First-principles data

Al$_2$O$_3$ in the amorphous state, reaction Al-O + HBr → Al-Br + H-O of one molecule with one Al-O bond, scission of a representative 1.74 Å bond, with 4 O around the attacked aluminum and 3 Al around the leaving oxygen, whose other bonds lie 114° and 116° from it
functional: r²SCAN+rVV10
remark: a learned potential made the glass; other bonds change too
ΔE$_{ZPE}$ (free gas + empty glass → pre-reactive complex): 0.09 eV

Cl at the fcc Cu Σ13 (431)[$\bar{1}$11] symmetric tilt boundary, 0.98 nm² per solute atom
functional: RPBE
remark: only its sign in r2SCAN was checked against measurements
Rice-Wang embrittlement energy per solute atom, signed negative for embrittlers and positive for cohesion enhancers, solute at its lowest-energy site on either fracture surface: -2.73 eV

densified form of amorphous SiO$_2$, one HCl molecule, energetically preferred site in one glass model, centered 2.73 Å from the nearest atom of the unperturbed network, closest approach H–O at 1.70 Å, guest at rest
functional: r²SCAN+rVV10
remark: the glass is a bond-switching model; for the intact gas, which may also react with the glass
molecular Bader charge: -0.01 e
intramolecular bond length: 1.305 Å
maximum atomic displacement of the glass: 0.20 Å
strain energy of the glass network: 0.16 eV

m-HfO$_2$($\bar{1}$11) surface without adsorbates, band of the skeletal bend at Hf bonded to three Cl and two O (mixed with the antisymmetric Hf-O stretch of O bonded to three Hf; skeletal bend at Hf bonded to Cl and six O; the higher in wavenumber of 2 such; one mode per cell) at the reacting site after the step HfCl4 → HfCl3* + Cl*, computational cell 1.3 nm² in area
functional: rev-vdW-DF2
remark: not checked against measurements; the product may have lower forms; less sure, as it couples to atoms that were held
per-cell infrared absorption intensity for light polarized normal to the surface: 28 km/mol

bare Ru(0001), (cyclopentadienyl)tris(dimethylamido)hafnium adsorbed on a full inhibitor layer of acetylacetone (enol) (bound by Hacac → C5H7O2* + ½ H2; 2.5 per nm²), 1.57 nm² cell, gas at 10 Pa
functional: transition-state theory on optB88-vdW//r²SCAN+rVV10
remark: not checked against measurements; with estimated vibrations
base-10 logarithm of the equilibrium fractional coverage of the intact adsorbate at 250 °C, without reactions: -4.5

Si vacancy with added 3 H near the interface of SiO2 on the polar faces of 4H-SiC, at a depth of 3.2 Å in 4H-SiC, measured from interface 1 between its Si face (0001) and SiO$_2$
functional: DFT-r2SCAN
remark: one site in one model; the same calculation in HSE06 missed its lab check
ε(0/-1) − E$_{VBM}$, 4H-SiC: 1.04 eV

isolated Cr⁰–Rh⁰ atom pair, lowest state found, referenced to the free atoms
functional: scalar-relativistic MP2
remark: not checked against measurements; far from CCSD(T), as second order isn't enough
interaction energy at a separation of 1.3 Å: 16.94 eV
interaction energy at a separation of 1.4 Å: 7.395 eV
interaction energy at a separation of 1.5 Å: 2.873 eV

amorphous InGaO_x (In/Ga = 1/1), O atom (bonded to 3 In and 1 Ga; 2.68 Å from the defect) at interstitial H (charge +1; as a hydroxyl; nearest metals Ga at 2.3 Å, Ga at 2.3 Å, Ga at 2.5 Å, Ga at 2.9 Å and In at 3.2 Å)
functional: LAK on r²SCAN geometries
remark: such values missed their lab check; a learned potential made the glass
oxygen-17 quadrupolar coupling C_Q: -2.65 MHz

reaction GeFI$_3$(g) + e⁻ → GeFI$_2$⁻(g) + I(g)
functional: r²SCAN-D4//ωB97X-D3(BJ)
remark: not checked against measurements
0 K thermochemical threshold energy: -1.34 eV

the aqueous equilibrium [Sr(H2O)9]²⁺ + C4H4O6²⁻ ⇌ [Sr(C4H4O6)(H2O)7] + 2 H2O, ligand, in any protonation state: L-tartrate
functional: r²SCAN-D4/SMD//B3LYP-D4 with no outer waters
remark: the same calculation in ωB97M-V/SMD missed its lab check; the method's mean absolute error on like measurements is 8.8 log units
log stability constant (log₁₀ K) at 25 °C: 3.6

pristine RuAl (110) facet, surface Ru atom (bonded to 6 Al and 4 Ru, and to Cl of the adsorbate; 0.1 Å above the adsorbate-free surface's top heavy atom; one of 2 alike) beside intact adsorbed SiMe2Cl2, adsorbate coverage of 1.00 per nm²
functional: r²SCAN ΔSCF on r²SCAN+rVV10 geometries
remark: its lab check passed, but had no case like this; at best metastable, as a reacted form is lower
Ru 3d5/2 core-level shift with respect to the substrate line: 0.00 eV
initial-state Ru 3d5/2 chemical shift referenced to the substrate signal: 0.11 eV
final-state term of ΔE$_B$(Ru 3d5/2) relative to the substrate peak: -0.11 eV

WF$_6$ adsorbed on TiN(111) with a full monolayer of NH at the next N lattice sites, associative (non-dissociative) adsorption at 1.08 nm⁻²
functional: r²SCAN+rVV10
remark: an idealized termination
sum of the net atomic Bader charges over the adsorbate: -0.67 e
change in work function on adsorption (ΔΦ): 2.53 eV
adsorbate magnetic moment, Hirshfeld spin analysis, magnitude: 0.69 μB

aqueous [RuF(OH)(H2O)4]²⁺, octahedral, triplet
functional: B3LYP-D4/C-PCM with no outer waters
highest harmonic frequency: 3759 cm^-1

bare W(110), HfI4 adsorbed on a full inhibitor layer of trimethoxy(propyl)silane (bound by Si(nPr)(OMe)3 → SiC5H13O2* + CH2O* + ½ H2; 2.0 per nm²), 1.48 nm² cell
functional: rev-vdW-DF2//r²SCAN+rVV10
remark: not checked against measurements
non-dissociative adsorption energy (negative if bound): -0.66 eV

the gas-phase reaction GaH2Cl → GaHCl + H
functional: PBE0-D3(BJ)
reactant Ga-H distance to the leaving group: 1.540 Å
sum of Wiberg-Mayer bond orders to the leaving ligand: 0.92
relaxed force constant (1/compliance constant) of the scissile bond: 241 N/m
q$_{Bader}$(LG), reactant (LG = leaving group): -0.35 e
electronic dissociation energy with fragments kept at their geometries in the reactant: 331 kJ/mol

β-Si$_3$N$_4$(0001) surface with OH and NH densities of 6.0 and 6.0 nm⁻², respectively, reaction N-H* + Hf(NMe2)4 → N-Hf(NMe2)3* + HNMe2 (Hf(NMe2)4 = tetrakis(dimethylamido)hafnium) at a full inhibitor layer of (dimethylamino)trimethylsilane (bound by SiMe3(NMe2) + H* → SiC3H9* + C2H7N; 2.0 per nm²), less one molecule per cell,, 1.50 nm² of surface per supercell
functional: ωB97M-V//r²SCAN+rVV10
remark: not checked against measurements; an unconfirmed saddle; other bonds change too; the slab has a lower form
ΔE$_{TS}$ (vs. separated reactants): 0.01 eV
surface reaction barrier starting from the adsorbed state: 1.42 eV
shift of the transition-state energy by the inhibitor, inhibited less uninhibited surface, each at its best site: 0.41 eV

low-density a-InGaZnO$_4$ model with ρ = 5.24 g·cm⁻³, O atom (neighbours Ga at 1.83 Å (which has 4 O), Zn at 1.88 Å (3 O), Zn at 1.90 Å (3 O); 3.28 Å from the defect) at an O vacancy (charge 0; the missing O was bonded to 1 In and 2 Zn; nearest metals In at 1.7 Å, Zn at 1.7 Å, Zn at 2.9 Å, Ga at 3.1 Å and Ga at 3.3 Å)
functional: LAK on r²SCAN geometries
remark: such values missed their lab check; a learned potential made the glass
oxygen-17 quadrupolar coupling C_Q: 4.96 MHz
electric-field-gradient (EFG) asymmetry η: 0.21

the aqueous equilibrium [Au(H2O)2]⁺ + C3H3N2⁻ ⇌ [Au(C3H4N2)(OH)] + H2O, ligand, in any protonation state: imidazole
functional: DLPNO-CCSD(T)/CBS//B3LYP-D4 plus ωB97M-V/SMD solvation with no outer waters
remark: the same calculation in ωB97M-V/SMD missed its lab check; the method's mean absolute error on like measurements is 9.5 log units
log stability constant (log₁₀ K) at 25 °C: 29.6

Sr-doped polar orthorhombic ZrO$_2$ (Pca2₁) with Sr on 3.12% of cation sites and charge-compensating vacancies on 1.56% of O sites, cell and ions relaxed to zero stress, single Zr$_{31}$SrO$_{63}$ SQS cell
functional: DFT-PBEsol
remark: not checked against measurements
calculated energy gap (counting any defect levels): 3.52 eV

the gas-phase dissociation NbOF3 → NbOF2 + F
functional: PBE0-D3(BJ)//ωB97X-D3(BJ)
remark: not checked against measurements
bond dissociation energy at 0 K: 6.11 eV

titanium silicide TiSi$_2$ in Cmcm, randomly distributed substitutional Ti on Si sites, 3.0 defects per 100 lattice sites, i.e. 5% of the Si sublattice
functional: DFT-PBEsol
typical spacing from one titanium atom to the closest other titanium atom: 3.17 Å
typical nearest-neighbor distance from Ti to Si: 2.55 Å
typical spacing from one silicon atom to the closest other silicon atom: 2.46 Å

scandium-doped bulk AlN in the graphite-like hexagonal phase (sheets held planar, 33.3% total doping on a cation basis, alternating doped and undoped sheets), Al$_{32}$Sc$_{16}$N$_{48}$ periodic cell, no epitaxial constraint, relaxed lattice
functional: DFT-r2SCAN
unit-cell parameter a: 3.443 Å
c-axis length: 4.288 Å

GaAs:Ge (F-43m, N_Ge = 8.1×10²⁰ cm⁻³, 3.7% of Ga sites), periodically doped with neutral impurities, r2SCAN cell parameters from before doping, excluding SOC
functional: TASK on r²SCAN geometries
remark: not checked against measurements; its carriers are neither clearly free nor bound
undoped-host L-valley offset E$_L$ − E$_c$: 0.337 eV

the reaction cyclo[CH2CHCHCHCHCH]* → C6H6* + H* on Si-terminated hexagonal MoSi2(10-11)
functional: harmonic transition-state theory on optB88-vdW//rev-vdW-DF2
remark: the same calculation in rev-vdW-DF2 missed its lab check on barriers
lg(k$_{fwd}$/s⁻¹) at 200 °C: 6.6
lg(k$_{fwd}$/s⁻¹) at 300 °C: 8.1
lg(k$_{fwd}$/s⁻¹) at 400 °C: 9.1
log10(k$_{rev}$/s⁻¹) at 300 °C, per site at unit coverages: -0.1

bare buckled-dimer Si(100)-p(2×2) surface, band of the symmetric C-H stretch of CH3 bonded to Si (3 modes per cell) at the reacting site after the step SiMe3Cl → SiMe3* + Cl*, computational cell 1.2 nm² in area
functional: r²SCAN+rVV10
remark: the product may have lower forms
ω$_{harm}$ (intensity-weighted mean): 3005 cm^-1
anharmonic vibrational frequency in the Morse approximation: 2877 cm^-1
harmonic freq. (deuterated, H → D): 2158 cm^-1

Th at the Σ5 (210)[001] symmetric tilt grain boundary in fcc Ir, most stable site, one solute atom per 0.83 nm²
functional: DFT-r2SCAN
shortest Th-Ir distance from the solute: 2.93 Å
atoms-in-molecules (AIM) charge of the Th solute atom: 1.86 e
thorium solute atomic volume from Voronoi analysis: 18.7 Å^3

Ti-Al compound TiAl$_3$ in I4/mmm, carbon trapped by the titanium vacancy, C coordinated by 4 Al and 1 Ti
functional: DFT-r2SCAN
remark: rough, from a coarse k-mesh
relaxation volume: 0.9 Å^3

4H-SiC in P63mc, F on C's site, 4H polytype, charge +2, spin 1/2, on the quasi-cubic site of C, about Cs symmetry, nucleus: Si with 4 C at 1.88 to 1.89 Å, 3.14 Å from the atom with the most spin
functional: DD-PBE0 on HSE06 geometries
remark: this charge is never the stable one; the isotropic part lacks core polarization
Si-29 contact hyperfine constant: -107 MHz
axial spin-dipolar term b of the ²⁹Si A-tensor (A∥ = a$_{iso}$ + 2b): -1.20 MHz

clean molybdenum (110) surface, MoO2Br2 adsorbed, 1.12 nm² of surface per supercell
functional: r²SCAN+rVV10
remark: the adsorbed molecule has a nearly broken bond
difference in cell dipole moment, after minus before adsorption (positive if its positive end points outward): 0.16 e Å
change in work function upon adsorption: -0.31 eV
ΔZPE for adsorption: -0.02 eV
entropy change upon adsorption within the harmonic approximation, T = 250 °C, p = 1 bar: -199 J/(mol K)

the gas-phase reaction GaCl2(OH) → GaCl2 + OH
functional: a collision-limit estimate on CCSD(T)//PBE0-D3(BJ)
remark: not checked against measurements
log10(k∞,max/s⁻¹) at 200 °C: -28.8
log10(k∞,max/s⁻¹) at 300 °C: -20.7
log10(k∞,max/s⁻¹) at 400 °C: -15.0

interstitially incorporated Ir in amorphous Ru$_{72}$B$_{28}$, atom relaxed after insertion at the largest voids, unweighted mean over sites
functional: RPBE on r²SCAN geometries
remark: not checked against measurements; a learned potential made the glass
insertion energy relative to bulk Ir: 0.85 eV
E$_{sol}$(TS) of the lowest-barrier hop, ref. bulk Ir: 2.65 eV

Sc,Ta-codoped polar orthorhombic HfO$_2$ (Pca2₁) with 12.5% Sc and 12.5% Ta on the cation sites, zero stress, single Hf$_{24}$Sc$_4$Ta$_4$O$_{64}$ SQS cell, homogeneous polarization switching with polar and spacer layers interchanged
functional: r²SCAN+rVV10
remark: this method missed its lab check; real films switch at far lower fields
intrinsic E$_c$ from the steepest slope of the path (forward): 16.6 MV/cm
intrinsic coercive field for backward switching, from the steepest slope of the energy path: 14.7 MV/cm